According to r2SCAN on r2SCAN+rVV10 geometries, an unsupported 3-cation-layer (111) slab cleaved from ferroelectric o-Hf0.5Zr0.5O2 (Pca21) (polar c axis, layer-by-layer Hf/Zr ordering, no adsorbates) (remark: not checked against measurements; includes the effect of the field from its faces' net charge) has an excess energy per surface area (mean of both faces, relative to the crystal) of 1.354 J/m² and an energy relative to the bulk monoclinic (P21/c) phase of 693.7 meV per cation.

According to one-shot HSE06 on r2SCAN+rVV10 orbitals and geometries, an unsupported 3-cation-layer (111) slab cleaved from ferroelectric o-ZrO2 (Pca21) (without surface passivation, polar axis along [001]) (remark: not checked against measurements; includes the effect of the field from its faces' net charge) has an excess energy per surface area (mean of both faces, relative to the crystal) of 1.193 J/m² and an energy relative to the bulk monoclinic (P21/c) phase of 630.1 meV per cation.

According to one-shot HSE06 on r2SCAN+rVV10 orbitals and geometries, a free-standing (001) film of 8 cation layers cut from tetragonal (P42/nmc) HfO2 (indexed on a 3.6 × 3.6 × 5.2 Å cell, with 2 × (O replaced by 2 F) on each face per 25 Å² cell) (remark: not checked against measurements; the film left that phase as it relaxed, and what it became depends on the search) has an excess energy per surface area (mean of both faces, relative to the crystal and free HF and H2O at 0 K) of -1.204 J/m², an energy relative to the bulk monoclinic (P21/c) phase and free HF and H2O at 0 K of -83.3 meV per cation and an energy change from the bare film (per O replaced by 2 F, taking up HF and giving off H2O, negative if favorable) of -2.015 eV.